Computed values

With harmonic transition-state theory on rev-vdW-DF2, we obtain for the surface reaction MoO$_2$Cl$_2$_ads → MoO$_2$Cl_ads + Cl_ads on Mo(321) with 16.2 × 10¹⁴ cm⁻² of preadsorbed B (slab cell with a surface area of 1.11 nm²) (remark: this method missed its lab check on clean surfaces' barriers; the barrier may be far too high, as the path may not begin at the reactant's lowest pose; the search may have missed a lower arrangement of the layer; may be too fast, as any rise to the separated fragments isn't counted) a log10 of the fraction of gas-phase collisions with the surface that lead to reaction at 300 °C of 0.0. With harmonic transition-state theory on RPBE//rev-vdW-DF2, we obtain for the reaction Rh(CH2CHCH2)(CO)2* → Rh(CH2CHCH)(CO)2* + H* on Rh(111) precovered with 7.9 CO per nm² (1.01 nm² cell) (remark: the barrier may be too high, as the path starts above the reactants' lowest state; the layer rearranges into a higher form than its reference, and a lower one may exist; may be too fast, as any rise to the separated fragments isn't counted) a log10 of the unblocked reaction probability per gas-surface encounter at 300 °C (no blocking by the layer) of -23.3. With harmonic transition-state theory on rev-vdW-DF2, we obtain for the reaction Co(Me-amd)2* → Co(Me-amd)* + Me-amd* on Si-terminated CoSi2(111) precovered with 8.1 Cl per nm² (1.49 nm² cell, Me-amd: N,N'-dimethylacetamidinate) (remark: this method missed its lab check on clean surfaces' barriers; the surface itself rearranges; the layer rearranges into a higher form than its reference, and a lower one may exist; only an estimate, as no saddle converged; may be too fast, as any rise to the separated fragments isn't counted) a log10 of the unblocked reaction probability per gas-surface encounter at 300 °C (no blocking by the layer) of -21.5. Calculations on H loss from SiH$_2$Cl$_2$* to form SiHCl$_2$* and H* on the Si-terminated (111) facet of C54-type TiSi$_2$ already bearing 15.4 F adatoms per nm² (slab cell with a surface area of 1.36 nm²) with harmonic transition-state theory on rev-vdW-DF2 (remark: this method missed its lab check on clean surfaces' barriers; the layer has a lower arrangement that the search missed; the surface itself rearranges; counts from the reactant's rearranged layer; may include a further rebuilding of the surface; may be too fast, as any rise to the separated fragments isn't counted) yield a log10 of the unblocked reaction probability per gas-surface encounter at 300 °C (no blocking by the layer) of -13.5. Calculations on BH$_3$* → BH$_2$* + H* on Ir(111) with 1.9 hfac ligands per nm² preadsorbed (1.61 nm² cell, hfac: hexafluoroacetylacetonate) with harmonic transition-state theory on r2SCAN+rVV10//rev-vdW-DF2 (remark: the same calculation in rev-vdW-DF2 missed its lab check on clean surfaces' barriers; any barrier to entering the layer is left out; no saddle was found on the path) yield a log10 of the unblocked reaction probability per gas-surface encounter at 300 °C (no blocking by the layer) of 0.0. Calculations on the reaction Ru(C6H6)(tmm)* → Ru(C6H6)* + tmm* on Ru(0001) precovered with 10.1 H per nm² (1.59 nm² cell, tmm: trimethylenemethane) with harmonic transition-state theory on RPBE//rev-vdW-DF2 (remark: the barrier may be too high, as the path starts above the reactants' lowest state; the search may have missed a lower arrangement of the layer; the path may rise further; any barrier to entering the layer is left out; only an estimate, as no saddle converged; may be too fast, as any rise to the separated fragments isn't counted) yield a log10 of the unblocked reaction probability per gas-surface encounter at 300 °C (no blocking by the layer) of -12.0. With harmonic transition-state theory on RPBE//rev-vdW-DF2, we obtain for the reaction Ru(tmm)(CO)3* → Ru(CO)3* + tmm* on Al-terminated RuAl(100) precovered with 14.9 Al per nm² (1.61 nm² cell, tmm: trimethylenemethane) (remark: the barrier may be far too high, as the path may not begin at the reactant's lowest pose; the surface itself rearranges; the layer is metastable; the path may rise further; only an estimate, as no saddle converged; may be too fast, as any rise to the separated fragments isn't counted) a log10 of the fraction of gas-phase collisions with the surface that lead to reaction at 300 °C of -16.9. Calculations on the elementary step HI* → H* + I* over the silicon-terminated (112) facet of tetragonal WSi$_2$ with chlorine preadsorbed at 4.8 atoms nm⁻² (slab cell with a surface area of 1.24 nm²) with harmonic transition-state theory on optB88-vdW//rev-vdW-DF2 (remark: the same calculation in rev-vdW-DF2 missed its lab check on clean surfaces' barriers; any barrier to entering the layer is left out) yield a log10 of the unblocked reaction probability per gas-surface encounter at 300 °C (no blocking by the layer) of -3.5. With harmonic transition-state theory on rev-vdW-DF2, we obtain for the fragmentation of surface-bound Al(CH$_3$)$_2$Cl into surface-bound Al(CH$_3$)Cl and CH$_3$ on IrAl(110) with Al/Ir termination and a pre-existing Ir adlayer of 15.6 atoms nm⁻² (slab cell with a surface area of 1.02 nm²) (remark: this method missed its lab check on clean surfaces' barriers; may be too fast, as any rise to the separated fragments isn't counted; further bonds break past the saddle) a log10 of the fraction of gas-phase collisions with the surface that lead to reaction at 300 °C of 0.0. With harmonic transition-state theory on rev-vdW-DF2, we obtain for the surface reaction SiH$_2$I$_2$_ad → SiH$_2$I_ad + I_ad on Si-terminated MoSi$_2$(112) (tetragonal phase) in the presence of 14.5 coadsorbed F per nm² (slab cell with a surface area of 1.24 nm²) (remark: this method missed its lab check on clean surfaces' barriers; the layer has a lower arrangement that the search missed; the surface itself rearranges; the layer rearranges into a higher form than its reference, and a lower one may exist; may include a further rebuilding of the surface; only an estimate, as no saddle converged) a log10 of the unblocked reaction probability per gas-surface encounter at 300 °C (no blocking by the layer) of -42.4. With harmonic transition-state theory on RPBE//rev-vdW-DF2, we obtain for the reaction CoH(PF$_3$)$_4$* → Co(PF$_3$)$_4$* + H* on Co/Si-terminated CoSi(100) precovered with 10.2 H per nm² (slab cell with a surface area of 1.56 nm²) (remark: the barrier may be too high, as the path starts above the reactants' lowest state; no saddle, and the path may rise further; may be too fast, as any rise to the separated fragments isn't counted) a log10 of the unblocked reaction probability per gas-surface encounter at 300 °C (no blocking by the layer) of -18.3. Calculations on Ni(iPr-amd)2(ads) → Ni(CH$_3$CH(CH$_3$)NC(CH$_3$)NC(CH$_3$)CH$_3$)(iPr-amd)(ads) + H(ads) on CH$_3$-precovered (2.4 per nm²) Al/Ni-terminated NiAl(110) (1.64 nm² cell, iPr-amd: N,N'-diisopropylacetamidinate) with harmonic transition-state theory on RPBE//rev-vdW-DF2 (remark: the barrier may be far too high, as the path may not begin at the reactant's lowest pose; the surface itself rearranges; any barrier to entering the layer is left out; may be too fast, as any rise to the separated fragments isn't counted) yield a log10 of the unblocked reaction probability per gas-surface encounter at 300 °C (no blocking by the layer) of -24.5.